{"compound": "Cs3H2F", "space_group": "Immm", "method": "DFT (PBEsol)", "remark": "without LO-TO splitting", "maximum zone-center phonon frequency (no LO-TO splitting) [cm⁻¹]": 614}
{"compound": "TaPt₂Se₅Te", "space_group": "Cm, No. 8", "method": "rev-vdW-DF2", "V/N [Å³ per atom]": 22.4}
{"compound": "(010)-oriented Y₆C₂N surface", "space_group": "C2/m, No. 12", "system": "7.1 Å thin film", "method": "DFT (PBEsol)", "density of states N(E) averaged over approximately EF ± 0.2 eV [states/eV per atom]": 0.989}
{"compound": "(110)-oriented V₃Rh₂Pt surface", "space_group": "P4/mmm, No. 123", "system": "7.6 Å thin film", "method": "optB88-vdW", "density of states N(E) averaged over approximately EF ± 0.2 eV [states/eV per atom]": 1.294}
{"compound": "(110)-oriented CaY₂Pd surface", "space_group": "P4/mmm, No. 123", "system": "10.0 Å thin film", "method": "DFT (LDA)", "remark": "doubtful", "density of states N(E) averaged over approximately EF ± 0.2 eV [states/eV per atom]": 1.143}
{"compound": "LaYMo2N6", "space_group": "Pm", "method": "DFT (PBEsol)", "remark": "doubtful", "mh* (harmonic average over directions) [m_e]": 1.359}
{"compound": "(010)-oriented indium monobismuthide surface", "space_group": "Pmmn, No. 59", "system": "16.9 Å thin film", "method": "vdW-DF-cx", "work function φ [eV]": 4.09}
{"compound": "Co₂Al₂Si", "space_group": "P3̄m1, No. 164", "system": "Pb_Al, sublattice concentration 1/12", "method": "DFT (PBEsol)", "substitutional energy [eV]": 1.99}
{"compound": "MgGaAlSe₃Te", "space_group": "P1, No. 1", "method": "hybrid DFT (HSE06)", "heat of formation [eV per atom]": -0.93}
{"compound": "Pt6PdSn", "space_group": "P4/mmm", "system": "neutral Pt vacancy (next to 4 Pd and 8 Pt), 32-atom cell", "method": "r2SCAN+SOC", "density of states N(E) averaged over approximately EF ± 0.4 eV [states/eV per atom]": 0.944}
{"compound": "BaSrCo₃O₅", "space_group": "Imm2, No. 44", "method": "rigid-ion Morse (force field)", "remark": "doubtful: it relaxed to a cell whose proportions differ from the given one's by over 8%", "compression modulus [GPa]": 96}
{"compound": "Pd3PtS8", "space_group": "C2/m", "method": "PET-OMat-S (machine-learned potential)", "remark": "doubtful: the cell and its end members may not have kept one structure", "E_mix (ref. PtS₂ and PdS₂, both Pnnm) [meV per atom]": 5.585}
{"compound": "wolframite-type MgWO4", "space_group": "P2/c", "system": "Cu substituting for Mg, 12.5% Cu", "method": "DFT (PBEsol)", "net spin magnetisation per cell [μB]": 1, "largest local spin magnetic moment μ_spin [μB]": 0.619}
{"compound": "Hf₂ZrSe₄Te₂", "space_group": "Cm, No. 8", "system": "sheet, 2 monolayers", "method": "TASK", "remark": "doubtful", "ionization potential [eV]": 5.11}
{"compound": "LiBiZr₂O₆", "space_group": "R3, No. 146", "system": "F_O (site 2 of 2), 16.7% F doping", "method": "DFT (r2SCAN)", "lattice parameter along the a axis [angstrom]": 5.721, "cell length c [angstrom]": 13.95, "average of the 4 shortest interatomic distances from the doping site [angstrom]": 2.426, "change in average atomic volume [%]": -0.535}
{"compound": "(112̄0)-oriented CuAl₃ surface", "space_group": "R3̄m, No. 166", "system": "7.0 Å thin film", "method": "MS-B86bl", "remark": "doubtful: it includes the strain energy of another functional's geometry", "surface energy [J m-2]": 1.08}